DFT results

At the r²SCAN+SOC level, the (001) surface of HfTi2Sb (Cmcm) (5.9 Å film) shows a density of electronic states g(E) within roughly 0.2 eV on either side of the Fermi level of 1.344 states/eV per atom.

At the HSE level, the (11-20) surface plane of trigonal TaWMo2P4 (tantalum tungsten molybdenum phosphide) (P3m1, trigonal) (thickness t = 4.8 Å) shows a density of electronic states g(E) within roughly 0.2 eV on either side of the Fermi level of 0.275 states/eV per atom.